First-principles data

When the band of the wag of CH2 bonded to C and O (mixed with the umbrella of CH3 bonded to C; 3 modes per cell) at the reacting site after the step O-H* + Hf(OEt)4 → O-Hf(OEt)3* + EtOH on α-cristobalite SiO2(101) with a single-silanol density of 4.9 nm⁻² (lateral cell size 1.6 nm²) is calculated with r²SCAN+rVV10 (remark: not checked against measurements; the product may have lower forms), the infrared intensity per cell for polarization perpendicular to the surface is 5.5 km/mol.